First-principles data

formula	space group	system	method	remark	result	experiment
Al5As4Sb	Cm, no. 8	Ge_As defect (site 2 of 2), 1 of 12 replaced	r²SCAN	-	unit-cell edge length a 7.079 Å; unit-cell edge length b 20.44 Å; c 4.075 Å; average distance from the impurity site to the 4 nearest atoms 2.445 Å; relative change in volume per atom 0.286 %	-
(1 0 0) Ag2CuSbSe4 surface	I-42m, no. 121	slab thickness = 14.3 Å	r²SCAN	-	work function Φ 5.10 eV	-
Hf5ZrN5	C2/m, no. 12	neutral V_Hf defect (site 1 of 3), 44-atom supercell, elemental reference states	HSE	doubtful: it includes the strain energy of another functional's geometry	formation energy 2.23 eV	-
ilmenite CdSnO3	R-3	Cr substituting for Sn, 1 in 8	SCAN	doubtful: the run may have ended in a false, metastable or unconverged electronic or spin state	calculated widest gap in the density of states around EF 0.841 eV; calculated occupied-unoccupied gap 0.000 eV	undoped CdSnO3 (ilmenite, R-3): band gap = 3.07 eV